With DFT (r2SCAN), we obtain for K4CePa3O12 (Im-3m) a states at Fermi level with spin-orbit coupling of 0.21 per eV per atom.
Calculations on La6NTe5 (C2/m) with r2SCAN+rVV10 yield a states at Fermi level with spin-orbit coupling of 0.65 per eV per atom.
Calculations on Hf3TaGa2 (Fmm2) with DFT (r2SCAN) yield a states at Fermi level with spin-orbit coupling of 0.63 per eV per atom.
Calculations on La2RuIrGe4 (Amm2) with DFT (r2SCAN) yield a states at Fermi level with spin-orbit coupling of 0.54 per eV per atom.
Calculations on La8Bi3Sb3 (C2) with r2SCAN+rVV10 yield a states at Fermi level with spin-orbit coupling of 1.00 per eV per atom.
With DFT (r2SCAN), we obtain for TaCu5 (P4/mmm) a states at Fermi level with spin-orbit coupling of 0.51 per eV per atom and a cohesive energy with spin-orbit coupling of 4.43 eV/atom.
Calculations on La6BiSb2As3 (C2/m) with r2SCAN+rVV10 yield a states at Fermi level with spin-orbit coupling of 0.10 per eV per atom.
With DFT (r2SCAN), we obtain for TiTaRhIr (I-4m2) a states at Fermi level with spin-orbit coupling of 0.80 per eV per atom and a cohesive energy with spin-orbit coupling of 6.66 eV/atom.
With DFT (r2SCAN), we obtain for LaZrIr2Al (I-4m2) a states at Fermi level with spin-orbit coupling of 0.74 per eV per atom and a cohesive energy with spin-orbit coupling of 6.08 eV/atom.
Calculations on HfZr2Ni4P4 (Pm) with DFT (r2SCAN) yield a states at Fermi level with spin-orbit coupling of 0.22 per eV per atom and a cohesive energy with spin-orbit coupling of 5.50 eV/atom.
With DFT (r2SCAN), we obtain for Y4Pt2Zn5 (P2/m) a states at Fermi level with spin-orbit coupling of 0.61 per eV per atom and a cohesive energy with spin-orbit coupling of 3.72 eV/atom.
With DFT (r2SCAN), we obtain for VNiPt4 (Cmmm) a states at Fermi level with spin-orbit coupling of 0.90 per eV per atom and a cohesive energy with spin-orbit coupling of 5.35 eV/atom.
Calculations on AgAu3Ga2 (C2/c) with DFT (r2SCAN) yield a states at Fermi level with spin-orbit coupling of 0.28 per eV per atom.
With DFT (r2SCAN), we obtain for Ti2NiPdAu2Al2 (P-4m2) a states at Fermi level with spin-orbit coupling of 0.58 per eV per atom.
With DFT (r2SCAN), we obtain for FePd6Sn (P4/mmm) a states at Fermi level with spin-orbit coupling of 0.55 per eV per atom.
With DFT (r2SCAN), we obtain for LaAu6Si2 (P4/mmm) a states at Fermi level with spin-orbit coupling of 0.36 per eV per atom.
Calculations on BaIn2Sn2 (I4/mmm) with DFT (r2SCAN) yield a states at Fermi level with spin-orbit coupling of 0.32 per eV per atom.
Calculations on Pd2Pt5In (Pbam) with DFT (r2SCAN) yield a states at Fermi level with spin-orbit coupling of 1.03 per eV per atom.
Calculations on Pa2Os3Si (R-3m) with DFT (r2SCAN) yield a states at Fermi level with spin-orbit coupling of 0.97 per eV per atom.
Calculations on Sr3LaAu4 (Im-3m) with DFT (r2SCAN) yield a states at Fermi level with spin-orbit coupling of 0.70 per eV per atom.
Calculations on Ag6InSb (Pmm2) with DFT (r2SCAN) yield a states at Fermi level with spin-orbit coupling of 0.27 per eV per atom.
Calculations on Au2SbTe (R-3m) with DFT (r2SCAN) yield a states at Fermi level with spin-orbit coupling of 0.46 per eV per atom.
With DFT (r2SCAN), we obtain for Zr4TaZn5 (P4/mmm) a states at Fermi level with spin-orbit coupling of 0.27 per eV per atom and a cohesive energy with spin-orbit coupling of 3.94 eV/atom.
With DFT (r2SCAN), we obtain for Na3FeSn3S8 (R-3m) a states at Fermi level with spin-orbit coupling of 0.20 per eV per atom.
Calculations on LaAuSi (Immm) with DFT (r2SCAN) yield a states at Fermi level with spin-orbit coupling of 0.27 per eV per atom.
With DFT (r2SCAN), we obtain for Ta15Ru (Pm-3m) a states at Fermi level with spin-orbit coupling of 1.14 per eV per atom and a cohesive energy with spin-orbit coupling of 7.50 eV/atom.
Calculations on BaInBi2 (P4/mmm) with r2SCAN+rVV10 yield a states at Fermi level with spin-orbit coupling of 0.34 per eV per atom.
With DFT (r2SCAN), we obtain for Fe3RhIr12 (P4/mmm) a states at Fermi level with spin-orbit coupling of 0.86 per eV per atom and a cohesive energy with spin-orbit coupling of 6.06 eV/atom.
With r2SCAN+rVV10, we obtain for Cu2ScSb2O4Se2 (I4/mmm) a states at Fermi level with spin-orbit coupling of 0.17 per eV per atom.
Calculations on PuGa4 (Imma) with DFT (r2SCAN) yield a states at Fermi level with spin-orbit coupling of 0.60 per eV per atom.
With DFT (r2SCAN), we obtain for Pd3Bi (Pmmn) a states at Fermi level with spin-orbit coupling of 0.51 per eV per atom.
Calculations on SrNi4Sb2 (R-3m) with DFT (r2SCAN) yield a states at Fermi level with spin-orbit coupling of 0.51 per eV per atom.